Simulation summary

Cu3Al in I4/mmm by DFT-r2SCAN -> V_zz(Al) 0.04 ×10²¹ V/m², asymmetry parameter of the electric field gradient at Al 0.00, absolute value of eQV_zz/h at the aluminum nucleus 0.155 MHz, highest ν_NQR(Al) 0.047 MHz
trigonal Ca1 Ge1 O6 Pt1 in P-31c, trigonal by DFT-r2SCAN -> V_zz(Ca) -2.24 ×10²¹ V/m², asymmetry parameter of the electric field gradient at Ca 0.00, absolute value of eQV_zz/h at the calcium nucleus 2.21 MHz, highest ν_NQR(Ca) 0.473 MHz, V_zz(Ge) 2.68 ×10²¹ V/m², asymmetry parameter of the electric field gradient at Ge 0.00
hexagonal Br1 Cl1 H1 Sc1 in P63mc, hexagonal by r²SCAN+rVV10 -> V_zz(Cl) 1.18 ×10²¹ V/m², asymmetry parameter of the electric field gradient at Cl 0.00, absolute value of eQV_zz/h at the chlorine nucleus 2.33 MHz, highest ν_NQR(Cl) 1.16 MHz
trigonal As1 Mg1 Mn1 O6 in P-31c, trigonal by r²SCAN+U -> V_zz(Mg) -0.13 ×10²¹ V/m², asymmetry parameter of the electric field gradient at Mg 0.00, absolute value of eQV_zz/h at the magnesium nucleus 0.615 MHz, highest ν_NQR(Mg) 0.185 MHz, V_zz(Mn) 1.56 ×10²¹ V/m², asymmetry parameter of the electric field gradient at Mn 0.00
C12H24CuN10O8 in P-1 by r²SCAN+rVV10 -> V_zz(Cu) -15.1 ×10²¹ V/m², asymmetry parameter of the electric field gradient at Cu 0.10, absolute value of eQV_zz/h at the copper nucleus 80.5 MHz, highest ν_NQR(Cu) 40.3 MHz
hexagonal Cd1 F1 K1 Se1 in P63mc, hexagonal by r²SCAN+rVV10 -> V_zz(K) 2.08 ×10²¹ V/m², asymmetry parameter of the electric field gradient at K 0.00, absolute value of eQV_zz/h at the potassium nucleus 3.03 MHz, highest ν_NQR(K) 1.51 MHz, V_zz(Cd) 3.71 ×10²¹ V/m², asymmetry parameter of the electric field gradient at Cd 0.00
tetragonal ordered ScGa0.8Al0.2 in P4/mmm, tetragonal by DFT-r2SCAN -> V_zz(Al) 0.10 ×10²¹ V/m², asymmetry parameter of the electric field gradient at Al 0.00, absolute value of eQV_zz/h at the aluminum nucleus 0.345 MHz, highest ν_NQR(Al) 0.103 MHz
triclinic Ba4 N4 V1 in P-1, triclinic by DFT-r2SCAN -> V_zz(V) -1.41 ×10²¹ V/m², asymmetry parameter of the electric field gradient at V 0.41, absolute value of eQV_zz/h at the vanadium nucleus 1.78 MHz, highest ν_NQR(V) 0.374 MHz
Ti4CrGe3 in I4/mcm by DFT-r2SCAN -> V_zz(Ti) -0.96 ×10²¹ V/m², asymmetry parameter of the electric field gradient at Ti 0.22, absolute value of eQV_zz/h at the titanium nucleus 5.76 MHz, highest ν_NQR(Ti) 1.23 MHz, V_zz(Cr) -1.09 ×10²¹ V/m², asymmetry parameter of the electric field gradient at Cr 0.35
KCuRhF6 in Imma by r²SCAN+U -> V_zz(K) 0.34 ×10²¹ V/m², asymmetry parameter of the electric field gradient at K 0.79, absolute value of eQV_zz/h at the potassium nucleus 0.497 MHz, highest ν_NQR(K) 0.273 MHz, V_zz(Cu) 27.6 ×10²¹ V/m², asymmetry parameter of the electric field gradient at Cu 0.03
monoclinic P1 Sc1 Se4 in C2/m, monoclinic by r²SCAN+rVV10 -> V_zz(Sc) -2.76 ×10²¹ V/m², asymmetry parameter of the electric field gradient at Sc 0.02, absolute value of eQV_zz/h at the scandium nucleus 14.7 MHz, highest ν_NQR(Sc) 3.15 MHz, V_zz(P) 2.31 ×10²¹ V/m², asymmetry parameter of the electric field gradient at P 0.45
orthorhombic Ag1 Cu2 Pd1 in Cmmm, orthorhombic by DFT-r2SCAN -> V_zz(Pd) -3.18 ×10²¹ V/m², asymmetry parameter of the electric field gradient at Pd 0.76, absolute value of eQV_zz/h at the palladium nucleus 50.8 MHz, highest ν_NQR(Pd) 14.0 MHz, V_zz(Cu) -1.55 ×10²¹ V/m², asymmetry parameter of the electric field gradient at Cu 0.75